Calculated properties

formula	case	method	remark	result
GaSb (F-43m) at a substitutional Sn doping level of 2.7×10²⁰ cm⁻³ (Ga-site dopant fraction x = 1.56%)	neutral dopants in a periodic supercell, lattice constants fixed at the undoped r2SCAN+rVV10 values, without SOC	LAK on r²SCAN geometries	not checked against measurements	number of free electrons per dopant atom 1
Zn2SnO4 (P4122) with Al on 12.5% of the Zn sites (3.1×10²¹ cm⁻³)	periodic array of neutral dopants, site beside 6 O, at the undoped r2SCAN lattice, no spin-orbit coupling	LAK on r²SCAN geometries	not checked against measurements	number of free electrons per dopant atom 1
crystalline GaP (F-43m) containing 6.25 Se_P impurities per hundred P sites (1.5×10²¹ cm⁻³)	neutral dopants on a regular lattice, r2SCAN cell of the dopant-free crystal, SOC off	HSE06 on r²SCAN geometries	not checked against measurements	number of free electrons per dopant atom 1; computed undoped band-gap energy Eg0 2.263 eV
ZnTe (F-43m) at a substitutional I doping level of 5.6×10²⁰ cm⁻³ (Te-site dopant fraction x = 3.12%)	neutral dopants in a periodic supercell, lattice constants fixed at the undoped r2SCAN+rVV10 values, without SOC	TASK on r²SCAN geometries	not checked against measurements	number of free electrons per dopant atom 1
antimony-doped c-SrTiO3 (Pm-3m) (Sb on 6.25% of Ti sites, 1.0×10²¹ Sb atoms per cm³)	neutral dopants on a regular lattice, r2SCAN cell of the dopant-free crystal, SOC off	LAK on r²SCAN geometries	not checked against measurements; forms that distort the whole host were lower	number of free electrons per dopant atom 1
ZnO (hexagonal, P63mc) with 2.78% Ce occupancy on the Zn site (1.2×10²¹ cm⁻³)	periodic neutral doping, host r2SCAN lattice, single mirror plane at the site, without spin-orbit coupling	TASK on r²SCAN geometries	not checked against measurements; another form is close in energy, and other methods may prefer it; one dopant per cell can't show mixed charge states	number of free electrons per dopant atom 1
MgZnO2 (Pmc2₁) with 6.25% In substitution for Zn (1.3×10²¹ cm⁻³)	neutral dopants arranged periodically in an ordered alloy, fixed undoped r2SCAN cell, without spin-orbit interaction	LAK on r²SCAN geometries	not checked against measurements	number of free electrons per dopant atom 1
InN (P63mc) with O on 1.39% of the N sites (4.5×10²⁰ cm⁻³)	periodic array of neutral dopants, at the undoped r2SCAN lattice, no spin-orbit coupling	TASK on r²SCAN geometries	not checked against measurements	number of free electrons per dopant atom 1